Computed values

Formula; Space group; Case; Method; Surface energy per unit area [J m⁻²]
Ba₂ReO₅(100); Pnma; outermost layer BaO₂ (out of BaReO₂), subsurface O, Re (out of BaReO₂) and BaO; r2SCAN; 0.6
MnAu₂(110); I4/mmm; outermost layer MnAu₂, subsurface MnAu₂; r2SCAN; 1.0
CsCl-type MgPd; Pm-3m; (110) surface, ending in MgPd over MgPd; r2SCAN; 1.2
CsTi₂Cl₇(001); P2₁/m; outermost layer Cs (out of CsCl₃), subsurface 3 Cl (out of CsCl₃) and Ti₂Cl; r²SCAN+U+rVV10; 0.3
Ba₂BiAlS₅(010); Cmc2₁; outermost layer S, subsurface Bi; r²SCAN+rVV10; 0.6
Pt₅Ga₃(010); Cmmm; outermost layer a half-occupied layer of Pt, subsurface Ga; r2SCAN; 1.4
BaAgAuBi₂(100); P2₁/m; outermost layer Bi, subsurface AgBi; r²SCAN+rVV10; 0.6
cubic Heusler Ni₂MnGa(111); -; outermost layer a half-occupied layer of Mn, subsurface Ni; r2SCAN; 2.1
Sr₂BN₂Cl(201); Pnma; outermost layer Cl, subsurface Sr; r2SCAN; 0.6
Nb₁₀Si₆C(101̄1); P3̄1m; outermost layer Nb, subsurface NbSi; r2SCAN; 2.6
AgTeO₂(NO₃); Pbcn; (100) surface plane, outermost layer O, subsurface O and AgTeON; r2SCAN; 0.3
BaYAuTeSe2; Cmcm; (130) surface, ending in Au over Ba; r²SCAN+rVV10; 0.5
MgPdSi(010); P2₁/c; outermost layer MgPdSi, subsurface MgPdSi; r2SCAN; 1.2
K₂SrP₄O₁₂(100); I4̄; outermost layer O, subsurface a half-occupied layer of O, P, 3 O, P and O; r2SCAN; 0.5
LaGaOS2; Pbcm; (010) surface, ending in S over La; r2SCAN; 0.8
GeAsP; P21; (001) surface, ending in As over P; r²SCAN+rVV10; 0.2
Cs₃HgBr₅(011); Pnma; outermost layer Br, subsurface Br and Hg; r²SCAN+rVV10; 0.2
Ni₃Cu(001); C2/m; outermost layer a half-occupied layer of Cu, subsurface Ni; r2SCAN; 2.3
zeta phase FeZn₁₃(110); -; outermost layer Zn, subsurface 2 Zn; r2SCAN; 1.0
BaMoOF₄(001); Pbcm; outermost layer a half-occupied layer of O, subsurface F; r²SCAN+U; 0.5
La₂Rh₃Ir(101̄1); R3̄m; outermost layer a half-occupied layer of Rh, subsurface La; r2SCAN; 1.6
UTe₄Br₅(011); P1̄; outermost layer Te, subsurface Te, Te (out of Te₂Br), Te, Te, TeBr (out of Te₂Br), TeBr, Te and 2 Br; r²SCAN+rVV10; 0.2
Li₂CuW₂O₈(101); P1̄; outermost layer O, subsurface Li; r2SCAN; 0.6
α-quartz GeO₂(011̄1); P3₁21; outermost layer O, subsurface GeO; r2SCAN; 1.5
NaCrF₆(101); Pnma; outermost layer F, subsurface 2 F and Na₂Cr; r²SCAN+U; 0.2
BaSi2O5; Pnma; (210) surface, ending in half a plane of O over O and Ba; r2SCAN; 1.4
Sr₃W₂N₆(103); I4/mmm; outermost layer Sr, subsurface 2 N; r2SCAN; 1.6
Ba₂Bi₃(011); Immm; outermost layer a half-occupied layer of Bi, subsurface Ba; r²SCAN+rVV10; 0.5
TiVF6; Fm-3m; (110) surface, ending in 2 F over TiVF2; r²SCAN+U; 0.8
ScIr₃B₂(0001); P6/mmm; outermost layer a half-occupied layer of ScB₂, subsurface 3 Ir; r2SCAN; 2.4
Dy₃CoAlS₇(101̄0); P6₃; outermost layer S, subsurface S and Dy; r2SCAN; 0.8
YbOs₂Si₂(103); I4/mmm; outermost layer Os, subsurface Si; r2SCAN; 1.9